| Crystal | Space group | System | Theory | Result |
|---|---|---|---|---|
| AgCu<sub>7</sub> | Cmmm | neutral missing Cu atom (site 3 of 3), 32-site supercell | HSE06 | density of states within about 0.4 eV of the Fermi level 0.229 states/eV per atom |
| CrSnO<sub>2</sub> | P6<sub>3</sub>/mmc | Pb-on-Sn substitution, site fraction 1/8 | r2SCAN | density of states within about 0.4 eV of the Fermi level 0.122 states/eV per atom; spin polarisation near the Fermi level 9.54 %; net spin moment of the cell 23.84 μB; largest spin moment on one atom 2.632 μB |